First-principles data

Ti3MoC3 in Cmcm, no. 63 | r²SCAN | free-carrier plasma energy without interband screening 2.97 eV | smallest principal value of unscreened ħω_p 2.71 eV | position of the lowest plasmon resonance 22.94 eV | solar absorptance of an opaque sample 46 % | luminous transmittance of a 10 nm thick film 25 % | spectral width of the hyperbolic regime 0.00 eV
Ca5Au2 in C2/c, no. 15 | r²SCAN | free-carrier plasma energy without interband screening 2.96 eV | smallest principal value of unscreened ħω_p 2.84 eV | position of the lowest plasmon resonance 3.92 eV | width of the transparency window above the plasmon 0.00 eV | plasmonic quality factor −ε1/ε2 at 633 nm 0.89 | solar absorptance of an opaque sample 31 %
BaPt2SbAs in P21/m, no. 11 | r²SCAN | free-carrier plasma energy without interband screening 4.13 eV | smallest principal value of unscreened ħω_p 2.04 eV | position of the lowest plasmon resonance 12.49 eV | plasmonic quality factor −ε1/ε2 at 633 nm 0.40 | solar absorptance of an opaque sample 45 % | luminous transmittance of a 10 nm thick film 42 %
Ru5PdAl6 in Immm, no. 71 | r²SCAN | free-carrier plasma energy without interband screening 5.09 eV | smallest principal value of unscreened ħω_p 4.46 eV | position of the lowest plasmon resonance 23.01 eV | solar absorptance of an opaque sample 40 % | luminous transmittance of a 10 nm thick film 43 % | spectral width of the hyperbolic regime 0.00 eV
Nb2MoRu in P4/mmm, no. 123 | r²SCAN | free-carrier plasma energy without interband screening 5.36 eV | smallest principal value of unscreened ħω_p 5.22 eV | position of the lowest plasmon resonance 10.81 eV | plasmonic quality factor −ε1/ε2 at 633 nm 0.18 | solar absorptance of an opaque sample 35 % | luminous transmittance of a 10 nm thick film 11 %
Ti3Zn4 in R-3, no. 148 | r²SCAN | free-carrier plasma energy without interband screening 2.18 eV | smallest principal value of unscreened ħω_p 2.02 eV | position of the lowest plasmon resonance 15.21 eV | solar absorptance of an opaque sample 45 % | luminous transmittance of a 10 nm thick film 23 % | spectral width of the hyperbolic regime 0.00 eV
Nb2CuP in P21/m | r²SCAN | free-carrier plasma energy without interband screening 2.57 eV | smallest principal value of unscreened ħω_p 2.25 eV | position of the lowest plasmon resonance 19.62 eV | solar absorptance of an opaque sample 44 % | luminous transmittance of a 10 nm thick film 21 % | spectral width of the hyperbolic regime 0.00 eV
Y2AuGe2 in P4/mbm | r²SCAN | free-carrier plasma energy without interband screening 3.70 eV | smallest principal value of unscreened ħω_p 3.52 eV | position of the lowest plasmon resonance 14.62 eV | solar absorptance of an opaque sample 50 % | luminous transmittance of a 10 nm thick film 23 % | spectral width of the hyperbolic regime 0.00 eV
Hf6Sn2P in P-62m, no. 189 | r²SCAN | free-carrier plasma energy without interband screening 2.51 eV | smallest principal value of unscreened ħω_p 1.65 eV | position of the lowest plasmon resonance 17.58 eV | solar absorptance of an opaque sample 44 % | luminous transmittance of a 10 nm thick film 20 % | spectral width of the hyperbolic regime 0.00 eV
Y4BiPTe2 in P2/m, no. 10 | r2SCAN+rVV10 | free-carrier plasma energy without interband screening 3.43 eV | smallest principal value of unscreened ħω_p 3.00 eV | position of the lowest plasmon resonance 15.71 eV | solar absorptance of an opaque sample 63 % | luminous transmittance of a 10 nm thick film 50 % | spectral width of the hyperbolic regime 0.00 eV
V2Co3Si in P63/mmc, no. 194 | r²SCAN | free-carrier plasma energy without interband screening 2.22 eV | smallest principal value of unscreened ħω_p 1.68 eV | position of the lowest plasmon resonance 20.12 eV | solar absorptance of an opaque sample 39 % | luminous transmittance of a 10 nm thick film 15 % | spectral width of the hyperbolic regime 0.00 eV
YCu3Al2 in P6/mmm, no. 191 | r²SCAN | free-carrier plasma energy without interband screening 5.46 eV | smallest principal value of unscreened ħω_p 5.18 eV | position of the lowest plasmon resonance 14.54 eV | plasmonic quality factor −ε1/ε2 at 633 nm 0.53 | solar absorptance of an opaque sample 40 % | luminous transmittance of a 10 nm thick film 46 %
Ba2Pd6PtSi in C2/m, no. 12 | r²SCAN | free-carrier plasma energy without interband screening 2.52 eV | smallest principal value of unscreened ħω_p 2.13 eV | solar absorptance of an opaque sample 47 % | luminous transmittance of a 10 nm thick film 24 % | spectral width of the hyperbolic regime 0.00 eV | mean imaginary dielectric constant ε₂ due to interband transitions at wavelengths of 800 to 2500 nm 26
Y4AgTeSe2 in P2/m | r2SCAN+rVV10 | free-carrier plasma energy without interband screening 3.05 eV | smallest principal value of unscreened ħω_p 2.66 eV | position of the lowest plasmon resonance 15.08 eV | plasmonic quality factor −ε1/ε2 at 633 nm 0.18 | solar absorptance of an opaque sample 50 % | luminous transmittance of a 10 nm thick film 47 %
CuHgCr4S8 in F-43m, no. 216 | r²SCAN | free-carrier plasma energy without interband screening 1.44 eV | position of the lowest plasmon resonance 20.21 eV | solar absorptance of an opaque sample 70 % | luminous transmittance of a 10 nm thick film 49 % | mean imaginary dielectric constant ε₂ due to interband transitions at wavelengths of 800 to 2500 nm 3.5
CaLa2YBi4 in P2/m, no. 10 | r2SCAN+rVV10 | free-carrier plasma energy without interband screening 2.58 eV | smallest principal value of unscreened ħω_p 2.42 eV | position of the lowest plasmon resonance 12.69 eV | solar absorptance of an opaque sample 61 % | luminous transmittance of a 10 nm thick film 48 % | spectral width of the hyperbolic regime 0.00 eV
HfNiCuZn in F-43m | r²SCAN | free-carrier plasma energy without interband screening 4.76 eV | position of the lowest plasmon resonance 14.34 eV | plasmonic quality factor −ε1/ε2 at 633 nm 0.12 | solar absorptance of an opaque sample 41 % | luminous transmittance of a 10 nm thick film 36 % | mean imaginary dielectric constant ε₂ due to interband transitions at wavelengths of 800 to 2500 nm 40
Nb2IrPd in P4/mmm, no. 123 | r²SCAN | free-carrier plasma energy without interband screening 6.50 eV | smallest principal value of unscreened ħω_p 5.44 eV | position of the lowest plasmon resonance 12.70 eV | plasmonic quality factor −ε1/ε2 at 633 nm 0.20 | solar absorptance of an opaque sample 36 % | luminous transmittance of a 10 nm thick film 16 %
Y3Ag3Ga8 in Immm, no. 71 | r²SCAN | free-carrier plasma energy without interband screening 3.03 eV | smallest principal value of unscreened ħω_p 2.33 eV | position of the lowest plasmon resonance 13.64 eV | solar absorptance of an opaque sample 40 % | luminous transmittance of a 10 nm thick film 15 % | spectral width of the hyperbolic regime 0.00 eV
PdAs4 in P21/c, no. 14 | r²SCAN | free-carrier plasma energy without interband screening 4.06 eV | smallest principal value of unscreened ħω_p 3.57 eV | position of the lowest plasmon resonance 18.33 eV | solar absorptance of an opaque sample 51 % | luminous transmittance of a 10 nm thick film 30 % | spectral width of the hyperbolic regime 0.00 eV
La5Cu2Au3Al15 in I4mm | r²SCAN | free-carrier plasma energy without interband screening 3.99 eV | smallest principal value of unscreened ħω_p 3.42 eV | position of the lowest plasmon resonance 13.43 eV | plasmonic quality factor −ε1/ε2 at 633 nm 0.14 | solar absorptance of an opaque sample 40 % | luminous transmittance of a 10 nm thick film 20 %
Mg2Ga5Al2 in P-1 | r²SCAN | free-carrier plasma energy without interband screening 7.94 eV | smallest principal value of unscreened ħω_p 5.90 eV | position of the lowest plasmon resonance 13.58 eV | plasmonic quality factor −ε1/ε2 at 633 nm 1.0 | solar absorptance of an opaque sample 19 % | luminous transmittance of a 10 nm thick film 13 %
Ti4CrIn3 in P4/mmm, no. 123 | r²SCAN | free-carrier plasma energy without interband screening 3.12 eV | smallest principal value of unscreened ħω_p 1.72 eV | position of the lowest plasmon resonance 14.05 eV | solar absorptance of an opaque sample 47 % | luminous transmittance of a 10 nm thick film 22 % | spectral width of the hyperbolic regime 0.00 eV
La4Ir3Ga16 in P4/mmm, no. 123 | r²SCAN | free-carrier plasma energy without interband screening 2.68 eV | smallest principal value of unscreened ħω_p 1.76 eV | position of the lowest plasmon resonance 14.16 eV | solar absorptance of an opaque sample 43 % | luminous transmittance of a 10 nm thick film 18 % | spectral width of the hyperbolic regime 0.00 eV
TiMoP2 in P-3m1 | r²SCAN | free-carrier plasma energy without interband screening 3.43 eV | smallest principal value of unscreened ħω_p 3.08 eV | position of the lowest plasmon resonance 21.39 eV | plasmonic quality factor −ε1/ε2 at 633 nm 0.07 | solar absorptance of an opaque sample 43 % | luminous transmittance of a 10 nm thick film 22 %
La3Pd3In2Sn in Amm2, no. 38 | r²SCAN | free-carrier plasma energy without interband screening 3.07 eV | smallest principal value of unscreened ħω_p 2.60 eV | position of the lowest plasmon resonance 12.04 eV | solar absorptance of an opaque sample 45 % | luminous transmittance of a 10 nm thick film 25 % | spectral width of the hyperbolic regime 0.00 eV
HfTi4Al in Cmmm, no. 65 | r²SCAN | free-carrier plasma energy without interband screening 2.62 eV | smallest principal value of unscreened ħω_p 2.49 eV | position of the lowest plasmon resonance 17.03 eV | plasmonic quality factor −ε1/ε2 at 633 nm 0.14 | solar absorptance of an opaque sample 39 % | luminous transmittance of a 10 nm thick film 21 %
Y2ZrIr3 in P-3m1, no. 164 | r²SCAN | free-carrier plasma energy without interband screening 5.17 eV | smallest principal value of unscreened ħω_p 5.08 eV | position of the lowest plasmon resonance 11.12 eV | plasmonic quality factor −ε1/ε2 at 633 nm 0.30 | solar absorptance of an opaque sample 41 % | luminous transmittance of a 10 nm thick film 38 %
ZrNi2Al5 in I4/mmm, no. 139 | r²SCAN | free-carrier plasma energy without interband screening 4.20 eV | smallest principal value of unscreened ħω_p 2.91 eV | position of the lowest plasmon resonance 17.30 eV | solar absorptance of an opaque sample 45 % | luminous transmittance of a 10 nm thick film 24 % | spectral width of the hyperbolic regime 0.00 eV
MnAuAl in P63/mmc, no. 194 | r²SCAN | free-carrier plasma energy without interband screening 3.76 eV | position of the lowest plasmon resonance 14.44 eV | solar absorptance of an opaque sample 42 % | luminous transmittance of a 10 nm thick film 21 % | mean imaginary dielectric constant ε₂ due to interband transitions at wavelengths of 800 to 2500 nm 35
HfZr2NbN in P4/mmm | r²SCAN | free-carrier plasma energy without interband screening 4.65 eV | smallest principal value of unscreened ħω_p 4.59 eV | position of the lowest plasmon resonance 12.92 eV | plasmonic quality factor −ε1/ε2 at 633 nm 0.13 | solar absorptance of an opaque sample 41 % | luminous transmittance of a 10 nm thick film 24 %
VMoNi4 in C2/m, no. 12 | r²SCAN | free-carrier plasma energy without interband screening 5.04 eV | smallest principal value of unscreened ħω_p 3.46 eV | position of the lowest plasmon resonance 13.25 eV | solar absorptance of an opaque sample 35 % | luminous transmittance of a 10 nm thick film 10 % | spectral width of the hyperbolic regime 0.00 eV